{"compound": "tetragonal Hf2Pt3", "space_group": "I4/mmm", "method": "r2SCAN", "perceptual lightness L*": 66, "CIE a*": -5, "b* value": -5, "C* value in CIELAB color space": 7}
{"compound": "cubic Cu2InSm", "space_group": "Fm-3m", "method": "r2SCAN", "perceptual lightness L*": 77, "CIE a*": -6, "b* value": 6, "C* value in CIELAB color space": 9}